crystal  symmetry  functional  RMS Fermi velocity vF,rms [10⁵ m/s]  in-plane ⟨ωp⟩ (r2SCAN) [eV]
monoclinic niobium ditelluride  C2/m  r²SCAN  3.61  2.46